With AM05, we obtain for a neutral Ge interstitial (Ge_i) in Sn2Ge13Si (#8) (32 atoms per supercell) a density of states within about 0.4 eV of the Fermi energy of 0.137 states/eV per atom.

Calculations on a neutral Ru monovacancy (V_Ru) (next to 6 Al, 6 Ru and 2 Ta) in TaRu6Al5 (#65) (36 atoms per supercell) with DFT-HSE06 yield a density of states within about 0.4 eV of the Fermi energy of 0.428 states/eV per atom.

Calculations on a neutral Ge vacancy (site 1 of 2) in GeSiC3 (Cm) (50-atom cell) with DFT-PBEsol (remark: doubtful: it relaxed to a cell whose proportions differ from the given one's by over 8%) yield a density of states within about 0.4 eV of the Fermi energy of 0.129 states/eV per atom.

With DFT-r2SCAN, we obtain for RuIn2 (#123) a density of states within about 0.4 eV of the Fermi energy of 0.444 states/eV per atom.